First-principles data

Compound	Symmetry	Case	Functional	V/N [Å³ per atom]
tetragonal Na₄SnPb₃Br₁₂	#87	-	HSE06 hybrid DFT	37.2
hexagonal NbMnAl	#194	-	DFT-LDA	14.2
trigonal MgHgBeS₃	#156	-	DFT-LDA	20.0
CaAgSe2	P4/mmm	-	r2SCAN meta-GGA	23.6
tetragonal NbRu₂Ni	#123	biaxially strained by -3.6% in the (100) plane	r2SCAN meta-GGA	13.2
rhombohedral Fe₃Sn₂	#166	biaxially strained by -1.5% in the (0001) plane	DFT (PBEsol)	15.1
Pd9CuSn2	P4/mmm	-2% uniaxial strain along [110]	DFT (PBEsol)	15.0
tetragonal CdSnZn₂Te₄	#82	biaxially strained by -0.75% in the (001) plane	PET-MAD-S 1.6 (machine-learned potential)	33.9
Ba2CN2H2	P-3m1	-	r2SCAN meta-GGA	20.6
orthorhombic CdZn₃S₂Se₂	#25	-	r2SCAN meta-GGA	22.5
rhombohedral Cs₄RbCuSb₂	#166	-	DFT (PBEsol)	42.2
orthorhombic SrMnNiGe₂	#22	I4̄m2 ordered phase	DFT (PBEsol)	17.8